Computed values

Crystal; Space group; System; Method; Remark; Electric quadrupole interaction constant eQV_zz/h of O-17 [MHz]; Spin-up minus spin-down electron count in the atom's Voronoi cell [electrons]
monoclinic hafnia; P2_1/c, monoclinic; C(O)–Ta(Hf), charge 0, spin 1/2, on the O site with 4 Hf at a mean 2.20 Å, about C1 symmetry, nucleus: O with 3 Hf at 2.14 to 2.24 Å and 1 Ta at 2.22 Å, 2.53 Å from the atom with the most spin; r2SCAN on HSE06 geometries; this charge is never the stable one; -1.45; 0.062
α-aluminum oxide; R-3c, rhombohedral; Ga(Al)–Ga(Al), charge +1, spin 1/2, about C1 symmetry, nucleus: O with 2 Al at 1.86 to 1.91 Å and 1 Ga at 2.15 Å, with the most spin; r2SCAN on HSE06 geometries; -; -9.10; 0.548